| crystal | symmetry | method | result |
|---|---|---|---|
| monoclinic PuK3Br7 | Cm, #8 | r2SCAN+rVV10 | effective density of states for holes at T = 300 K 2.6e+20 per cm³; VB1–VB2 splitting in the spin channel of the VBM 0.37 eV; separation of the valence-band edges of the two spin channels 0.09 eV |
| triclinic TiRbI3 | P1, #1 | r2SCAN+U+rVV10 | effective density of states for holes at T = 300 K 4.5e+20 per cm³; VB1–VB2 splitting in the spin channel of the VBM 0.00 eV; separation of the valence-band edges of the two spin channels 0.00 eV |
| FrAuNpSe3 | Cmcm | r2SCAN+rVV10 | effective density of states for holes at T = 300 K 3.7e+19 per cm³; VB1–VB2 splitting in the spin channel of the VBM 0.21 eV; separation of the valence-band edges of the two spin channels 0.04 eV |
| trigonal NbLiRbBr6 | P-31c, #163 | r2SCAN+rVV10 | effective density of states for holes at T = 300 K 8e+20 per cm³; VB1–VB2 splitting in the spin channel of the VBM 0.00 eV; separation of the valence-band edges of the two spin channels 1.85 eV |
| monoclinic ZrNp2Rb2S6 | C2/m, #12 | r2SCAN+rVV10 | effective density of states for holes at T = 300 K 3.5e+19 per cm³; VB1–VB2 splitting in the spin channel of the VBM 0.00 eV; separation of the valence-band edges of the two spin channels 2.06 eV |
| triclinic CH6CaN2O10Re2 | P-1, #2 | r2SCAN+rVV10 | effective density of states for holes at T = 300 K 2.1e+21 per cm³; ΔE(VB1–VB2) 0.00 eV |
| rhombohedral PaEuO4 | R-3m, #166 | r2SCAN meta-GGA | effective density of states for holes at T = 300 K 7.3e+20 per cm³; VB1–VB2 splitting in the spin channel of the VBM 0.00 eV; separation of the valence-band edges of the two spin channels 0.75 eV |
| tetragonal Ag3F4 | I-42d, #122 | r2SCAN meta-GGA | effective density of states for holes at T = 300 K 9.4e+19 per cm³; VB1–VB2 splitting in the spin channel of the VBM 0.14 eV; separation of the valence-band edges of the two spin channels 0.22 eV |